Simulation summary

Formula & System & Method & Remark & Result \\
\hline
SiOCH model surface of methylated a-SiO$_{2}$ (2.8 Si-CH$_{3}$/nm², 1.4 OH/nm²) & reaction O-H* + CoCp2 → O-Co(C5H5)* + CpH (CoCp2 = bis(cyclopentadienyl)cobalt) at a full inhibitor layer of acetic acid (bound by AcOH + OH* → C2H3O2* + H2O; 0.7 per nm²), at a gas pressure of 10 Pa, in a 1.45 nm² simulation cell & transition-state theory on r²SCAN+rVV10 & not checked against measurements; one patch of a glass that a learned potential made; the slab may have a lower form; with estimated vibrations & Arrhenius activation energy of desorption of the gaseous product (250 °C) 1.11 eV; log10 of the prefactor of desorption of the gaseous product in s⁻¹ (250 °C) 19.2; log10 of the rate constant of desorption of the gaseous product in s⁻¹ (250 °C) 8.5 \\
amorphous HfO$_{2}$ with 6.7 OH/nm² & reaction C5H13O3Si* + H* → C5H14O3Si at a full inhibitor layer of trimethoxy(propyl)silane (bound by Si(nPr)(OMe)3 + H* → SiC5H13O2* + CH4O; 2.5 per nm²), supercell area of 1.19 nm² & transition-state theory on HSE06-D3(BJ)//r²SCAN+rVV10 & r2SCAN+rVV10 missed its lab check on layers' densities and losses; one patch of a glass that a learned potential made & Arrhenius activation energy of desorption of the gaseous product (250 °C) 1.04 eV; log10 of the rate constant of desorption of the gaseous product in s⁻¹ (250 °C) 9.9 \\
β-Si3N4(0001) with 6.0 OH and 6.0 NH per nm² & reaction Ru(tmm)(CO)3 → Ru(tmm)(CO)2* + CO (Ru(tmm)(CO)3 = tricarbonyl(trimethylenemethane)ruthenium), 1.50 nm² cell, gas at 10 Pa & transition-state theory on ωB97M-V//r²SCAN+rVV10 & not checked against measurements; the slab has a lower form; with estimated vibrations & Arrhenius activation energy of desorption of the gaseous product (250 °C) 0.20 eV; log10 of the rate constant of desorption of the gaseous product in s⁻¹ (250 °C) 11.6 \\